Computed values

Crystal & Space group & System & Method & Remark & Result \\
\hline
CsZnP & P-6m2 & - & vdW-DF2 & - & computed minimum vertical band gap 0.533 eV \\
C10H4F2O2S & Pnma & at 1.5 GPa & r2SCAN+D3(BJ) & - & computed minimum vertical band gap 3.720 eV \\
KNaBeGeBr6 & R3 & on the lattice of KNaBeGeCl6 & HSE06 & - & computed minimum vertical band gap 4.658 eV; hole effective mass (harmonic mean over directions) 2.306 mₑ \\
CaLuCuS₃ & Cmcm, No. 63 & constrained to the CaScCuS₃ lattice & BEEF-vdW & - & computed minimum vertical band gap 1.672 eV \\
ordered Zr₀.₇₅Ti₀.₂₅O₂ & I4̄2m, No. 121 & under biaxial strain of -0.8% in the (001) plane & GW (G0W0 from r2SCAN) & - & computed minimum vertical band gap 5.519 eV \\
Be₂Zn₂STe₃ & Pmm2, No. 25 & - & B1WC & - & computed minimum vertical band gap 2.372 eV; median energy of optical excitations 5.937 eV \\
monoclinic BaBiO3 & C2/m & +1.5% biaxial strain in the (001) plane & r2SCAN & - & computed minimum vertical band gap 1.226 eV \\
CeFeC₂ & Cc, No. 9 & - & r2SCAN & doubtful: the gap is so narrow that the bands may be crossed or inverted & computed minimum vertical band gap 0.081 eV \\